Calculated properties

* (Mg, Ta)-codoped w-AlN with Mg on 25% and Ta on 12.5% of cation sites, stress-free, Al₃₀Mg₁₂Ta₆N₄₈ SQS supercell, one configuration: r²SCAN+rVV10 mean net Bader charge of Al 2.49 e, mean net Bader charge of Ta 2.51 e, mean net Bader charge of Mg 1.70 e, mean net Bader charge of N -2.30 e
* (Mg, Hf)-codoped w-AlN with Mg on 16.7% and Hf on 16.7% of cation sites, stress-free, Al₃₂Mg₈Hf₈N₄₈ SQS supercell, one configuration: r²SCAN+rVV10 mean net Bader charge of Al 2.49 e, mean net Bader charge of Mg 1.70 e, mean net Bader charge of Hf 2.32 e, mean net Bader charge of N -2.33 e
* Al₀.₆₇Sc₀.₃₃N in the NaCl (B1) structure containing 4.17% calcium and 4.17% silicon on the metal sites, stress-free, Al₂₈Sc₁₆Si₂Ca₂N₄₈ SQS supercell, one configuration: r²SCAN+rVV10 mean net Bader charge of Al 2.52 e, mean net Bader charge of Sc 1.89 e, mean net Bader charge of Ca 1.36 e, mean net Bader charge of Si 3.06 e, mean net Bader charge of N -2.28 e
* (Ca, Si)-codoped w-AlN with Ca on 16.7% and Si on 16.7% of cation sites, stress-free, Al₃₂Ca₈Si₈N₄₈ SQS supercell, one configuration: r²SCAN+rVV10 mean net Bader charge of Al 2.49 e, mean net Bader charge of Ca 1.43 e, mean net Bader charge of Si 3.12 e, mean net Bader charge of N -2.42 e
* zinc blende AlN with Ca on 16.7% of the cation sites and Ti on 16.7% of the cation sites, stress-free, one quasi-random Al32Ca8Ti8N48 cell: r²SCAN+rVV10 mean net Bader charge of Al 2.48 e, mean net Bader charge of Ti 2.01 e, mean net Bader charge of Ca 1.43 e, mean net Bader charge of N -2.23 e
* Al₀.₆₇Sc₀.₃₃N in the NaCl (B1) structure containing 2.08% calcium and 2.08% hafnium on the metal sites, stress-free, Al₃₀Sc₁₆HfCaN₄₈ SQS supercell, one configuration: r²SCAN+rVV10 mean net Bader charge of Al 2.52 e, mean net Bader charge of Sc 1.89 e, mean net Bader charge of Ca 1.36 e, mean net Bader charge of Hf 2.42 e, mean net Bader charge of N -2.28 e
* (Ca, Ti)-codoped w-AlN with Ca on 8.33% and Ti on 8.33% of cation sites, (0001) growth plane, +1% biaxial strain, disorder represented by a single quasi-random Al₄₀Ca₄Ti₄N₄₈ supercell: r²SCAN+rVV10 mean net Bader charge of Al 2.49 e, mean net Bader charge of Ca 1.43 e, mean net Bader charge of Ti 2.05 e, mean net Bader charge of N -2.37 e
* tetragonal (P42/nmc) HfO2 with Al on 12.5% of the cation sites and compensating vacancies on 3.12% of the O sites, clamped to the polar phase's (001) plane at +2% biaxial strain, in its own lowest orientation, one quasi-random Hf28Al4O62 cell: r²SCAN+rVV10 (remark: the tetragonal cell is distorted, and is tetragonal only on average) mean net Bader charge of Al 2.58 e, mean net Bader charge of Hf 2.73 e, mean net Bader charge of O -1.40 e
* antipolar orthorhombic (Pbca) HfO2 with Al on 3.12% of the cation sites, Gd on 3.12% of the cation sites and compensating vacancies on 1.56% of the O sites, stress-free, one quasi-random Hf30AlGdO63 cell: r²SCAN+rVV10 mean net Bader charge of Al 2.59 e, mean net Bader charge of Hf 2.73 e, mean net Bader charge of Gd 2.21 e, mean net Bader charge of O -1.37 e
* wurtzite-type Al₀.₇₅Sc₀.₂₅N containing 2.08 at.% substitutional arsenic on an anion basis, stress-free, Al₃₆Sc₁₂N₄₇As SQS supercell, one configuration: r²SCAN+rVV10 mean net Bader charge of Al 2.49 e, mean net Bader charge of Sc 1.89 e, mean net Bader charge of N -2.34 e, mean net Bader charge of As -2.15 e
* Al-doped monoclinic Hf₀.₅Zr₀.₅O₂ (P21/c) with Al on 6.25% of cation sites and charge-compensating vacancies on 1.56% of O sites, coherent with the (001) plane of the polar phase at -2% biaxial strain, in its own most stable orientation, one SQS supercell (Hf₁₅Zr₁₅Al₂O₆₃): r²SCAN+rVV10 mean net Bader charge of Al 2.59 e, mean net Bader charge of Hf 2.71 e, mean net Bader charge of Zr 2.67 e, mean net Bader charge of O -1.36 e
* wurtzite AlN with Hf on 6.25% of the cation sites and compensating vacancies on 2.08% of the cation sites, (0001) film at -1% biaxial strain, one quasi-random Al44Hf3N48 cell: r²SCAN+rVV10 mean net Bader charge of Al 2.50 e, mean net Bader charge of Hf 2.34 e, mean net Bader charge of N -2.44 e
* zinc blende AlN with Y on 8.33% of the cation sites, stress-free, one quasi-random Al44Y4N48 cell: r²SCAN+rVV10 mean net Bader charge of Al 2.49 e, mean net Bader charge of Y 1.95 e, mean net Bader charge of N -2.44 e
* (Ca, Si)-codoped w-AlN with Ca on 8.33% and Si on 8.33% of cation sites, (0001) growth plane, +1% biaxial strain, disorder represented by a single quasi-random Al₄₀Ca₄Si₄N₄₈ supercell: r²SCAN+rVV10 mean net Bader charge of Al 2.49 e, mean net Bader charge of Ca 1.43 e, mean net Bader charge of Si 3.12 e, mean net Bader charge of N -2.46 e
* tetragonal (P42/nmc) ZrO₂ co-doped with 6.25 at.% Al and 6.25 at.% Ta (cation basis), coherent with the (001) plane of the polar phase at 0% biaxial strain, in its own most stable orientation, one SQS supercell (Zr₂₈Al₂Ta₂O₆₄): r²SCAN+rVV10 (remark: the tetragonal cell is distorted, and is tetragonal only on average) mean net Bader charge of Al 2.59 e, mean net Bader charge of Zr 2.69 e, mean net Bader charge of Ta 3.04 e, mean net Bader charge of O -1.35 e
* wurtzite AlN doped with 33.3% Lu on the cation sites, (0001) growth plane, 0% biaxial strain, disorder represented by a single quasi-random Al₃₂Lu₁₆N₄₈ supercell: r²SCAN+rVV10 mean net Bader charge of Al 2.49 e, mean net Bader charge of Lu 1.92 e, mean net Bader charge of N -2.30 e
* wurtzite AlN doped with 41.7% Sc on the cation sites, (0001) growth plane, 0% biaxial strain, disorder represented by a single quasi-random Al₂₈Sc₂₀N₄₈ supercell: r²SCAN+rVV10 mean net Bader charge of Al 2.49 e, mean net Bader charge of Sc 1.88 e, mean net Bader charge of N -2.24 e
* (Be, Si)-codoped w-AlN with Be on 16.7% and Si on 16.7% of cation sites, stress-free, Al₃₂Be₈Si₈N₄₈ SQS supercell, one configuration: r²SCAN+rVV10 mean net Bader charge of Al 2.50 e, mean net Bader charge of Be 1.73 e, mean net Bader charge of Si 3.16 e, mean net Bader charge of N -2.48 e
* wurtzite Al0.67Sc0.33N with La on 16.7% of the cation sites, (0001) film at +3% biaxial strain, one quasi-random Al24Sc16La8N48 cell: r²SCAN+rVV10 mean net Bader charge of Al 2.47 e, mean net Bader charge of Sc 1.89 e, mean net Bader charge of La 1.82 e, mean net Bader charge of N -2.17 e
* AlN:Si with compensating cation vacancies, layered hexagonal with the layers fixed flat, cation-site fractions 6.25% Si and 2.08% vacant, stress-free, Al₄₄Si₃N₄₈ SQS supercell, one configuration: r²SCAN+rVV10 mean net Bader charge of Al 2.53 e, mean net Bader charge of Si 3.16 e, mean net Bader charge of N -2.52 e
* rs-AlN with 16.7 cation% Dy, stress-free, Al₄₀Dy₈N₄₈ SQS supercell, one configuration: r²SCAN+rVV10 mean net Bader charge of Al 2.52 e, mean net Bader charge of Dy 1.89 e, mean net Bader charge of N -2.41 e
* boron-doped AlN, hexagonal BN-like polymorph with planarity enforced, 6.25% cation-site doping, stress-free, Al₄₅B₃N₄₈ SQS supercell, one configuration: r²SCAN+rVV10 mean net Bader charge of Al 2.52 e, mean net Bader charge of B 2.25 e, mean net Bader charge of N -2.51 e
* wurtzite Al₀.₈₃Sc₀.₁₇N doped with 4.17% La on the cation sites, stress-free, Al₃₈Sc₈La₂N₄₈ SQS supercell, one configuration: r²SCAN+rVV10 mean net Bader charge of Al 2.49 e, mean net Bader charge of La 1.78 e, mean net Bader charge of Sc 1.88 e, mean net Bader charge of N -2.36 e
* rs-Al₀.₇₅Sc₀.₂₅N with 2.08 cation% Y, stress-free, Al₃₅Sc₁₂YN₄₈ SQS supercell, one configuration: r²SCAN+rVV10 mean net Bader charge of Al 2.53 e, mean net Bader charge of Sc 1.89 e, mean net Bader charge of Y 1.95 e, mean net Bader charge of N -2.36 e
* monoclinic (P21/c) HfO2 with Al on 6.25% of the cation sites and Ta on 6.25% of the cation sites, stress-free, one quasi-random Hf28Al2Ta2O64 cell: r²SCAN+rVV10 mean net Bader charge of Al 2.60 e, mean net Bader charge of Hf 2.72 e, mean net Bader charge of Ta 3.04 e, mean net Bader charge of O -1.37 e
* Pca2₁ ZrO₂ with 6.25% Al on cation sites, compensated by vacancies on 1.56% of O sites, (111) growth plane, +1% biaxial strain, disorder represented by a single quasi-random Zr₃₀Al₂O₆₃ supercell: r²SCAN+rVV10 mean net Bader charge of Al 2.59 e, mean net Bader charge of Zr 2.69 e, mean net Bader charge of O -1.36 e
* Zn-Mo co-doped h-BN-like AlN (12.5% Zn, 4.17% Mo of cation sites), constrained to be planar, stress-free, Al₄₀Zn₆Mo₂N₄₈ SQS supercell, one configuration: r²SCAN+rVV10 mean net Bader charge of Al 2.52 e, mean net Bader charge of Zn 1.16 e, mean net Bader charge of Mo 2.27 e, mean net Bader charge of N -2.34 e
* wurtzite Al₀.₇₅Sc₀.₂₅N doped with 8.33% Gd on the cation sites, stress-free, Al₃₂Sc₁₂Gd₄N₄₈ SQS supercell, one configuration: r²SCAN+rVV10 mean net Bader charge of Al 2.49 e, mean net Bader charge of Gd 1.86 e, mean net Bader charge of Sc 1.88 e, mean net Bader charge of N -2.29 e
* zb-AlN:Zn,Ta with Zn on 4.17% and Ta on 2.08% of cation sites, stress-free, Al₄₅Zn₂TaN₄₈ SQS supercell, one configuration: r²SCAN+rVV10 mean net Bader charge of Al 2.49 e, mean net Bader charge of Ta 2.50 e, mean net Bader charge of Zn 1.07 e, mean net Bader charge of N -2.43 e
* Ge-doped wurtzite Al₀.₇₅Sc₀.₂₅N with Ge on 18.8% of cation sites and charge-compensating vacancies on 6.25% of cation sites, stress-free, Al₂₄Sc₁₂Ge₉N₄₈ SQS supercell, one configuration: r²SCAN+rVV10 mean net Bader charge of Al 2.50 e, mean net Bader charge of Ge 2.07 e, mean net Bader charge of Sc 1.90 e, mean net Bader charge of N -2.11 e
* rock salt AlN with Be on 4.17% of the cation sites and Hf on 4.17% of the cation sites, stress-free, one quasi-random Al44Be2Hf2N48 cell: r²SCAN+rVV10 mean net Bader charge of Al 2.54 e, mean net Bader charge of Hf 2.42 e, mean net Bader charge of Be 1.75 e, mean net Bader charge of N -2.50 e
* wurtzite AlN with La on 8.33% of the cation sites, with the dopants confined to every second basal plane, stress-free, Al44La4N48 cell: r²SCAN+rVV10 mean net Bader charge of Al 2.49 e, mean net Bader charge of La 1.81 e, mean net Bader charge of N -2.43 e